Simulation summary

Task: estimate the r²SCAN+rVV10 result for the etch step (*O)2SiF(OH) + HF(g) + HF(g) → (*O)2SiF2 + HF(g) + H2O(g) (HF replacing OH, with a second HF as the proton's relay) on amorphous SiO2 with 4.1 OH per nm² (at a site where one Si atom starts bonded to F at 1.59, O at 1.59, O at 1.61, O at 1.63 Å, 1.45 nm² cell) (remark: one patch of a glass that a learned potential made; one site of one small amorphous model; the reference surface relaxed to a lower form; the surface is metastable, as it has a lower form).
Answer: zero-point correction to the activation barrier (from the adsorbed state) -0.09 eV, zero-point correction to the transition-state energy (relative to the separated reactants) 0.08 eV, zero-point correction to the co-adsorption energy of both molecules before reaction 0.17 eV and zero-point correction to the reaction energy (from the separated reactants to the separated products) 0.01 eV

Task: estimate the DFT-r2SCAN result for Y-doped wurtzite Al$_{0.75}$Sc$_{0.25}$N with Y on 16.7% of cation sites (stress-free, one quasi-random Al28Sc12Y8N48 cell).
Answer: longitudinal sound speed along c at open circuit 8.05 km/s

Q: What does r²SCAN with HSE06 band edges give for In$_\text{Si}$ in zircon-type HfSiO$_4$ (remark: the host's gap may be too narrow; the carriers probably lie mostly on the host's atoms; this method missed its lab check)?
A: The transition level above valence band (-1/-3) is 5.97 eV and the transition level below conduction band (-1/-3) is 1.28 eV.

Task: estimate the ωB97M-V//ωB97X-D3(BJ) result for the gas-phase dissociation Mo(NtBu)2Br2⁻ → Mo(NtBu)Br2⁻ + NtBu (remark: not checked against measurements; the double hybrid and the other functionals disagree; a ground state's spin is unsure).
Answer: dissociation energy at 0 K 4.43 eV

Task: estimate the DFT-HSE06 result for Ta$_\text{i}$ in ordered In$_{0.75}$Al$_{0.25}$As (P$\bar{4}$3m, no. 215) (an ordered alloy, with the pure elements as reservoirs) (remark: a lower state may be missing; an unsure finite-size correction; a hybrid suits this metal reservoir poorly; not checked against measurements).
Answer: formation energy with Fermi level at valence band top (charge +5) 1.45 eV

Q: What does LAK on r²SCAN geometries give for an H atom (of a hydroxyl; nearest O at 0.992 and 1.71 Å; its O has Zn at 2.07 Å (which has 4 O), Zn at 2.11 Å (4 O), In at 2.23 Å (5 O)) at interstitial H (charge -1; as a hydroxyl; nearest metals Zn at 2.1 Å, In at 2.4 Å, Zn at 2.5 Å, Zn at 2.6 Å and Zn at 2.9 Å) in amorphous In-Ga-Zn oxide (In:Ga:Zn = 5:1:6) (remark: such values missed their lab check, which had only other elements; a learned potential made the glass; the structure isn't a minimum in HSE06; it may ionize in a larger cell; metals trap two of the electrons, and in HSE06 such forms are almost never as stable as charge +1; includes a lasting rearrangement of the glass)?
A: The quadrupole coupling C_Q of ²H is 0.208 MHz and the field-gradient asymmetry η is 0.07.

Q: What does optB88-vdW//r²SCAN+rVV10 give for bis(ethylcyclopentadienyl)ruthenium adsorbed on a full inhibitor layer of methanethiol (bound by MeSH → CH3S* + ½ H2; 6.1 per nm²) on bare Cu(111) (1.48 nm² cell) (remark: not checked against measurements)?
A: The molecular adsorption energy (negative if bound) is -0.97 eV.

Task: estimate the r²SCAN on HSE06 geometries result for a vacancy of Si next to a vacancy of Si in diamond cubic Si (Fd-3m) (charge +1, spin 1/2, about C2h symmetry, nucleus: Si with 4 Si at 2.35 to 2.37 Å, 5.91 Å from the atom with the most spin, mean of 4 alike) (remark: the ground state is unsure; not the lowest state that a search found; the isotropic part lacks core polarization).
Answer: isotropic ²⁹Si hyperfine coupling a -8.47 MHz and axial ²⁹Si hyperfine coupling b (A∥ = a + 2b) -1.40 MHz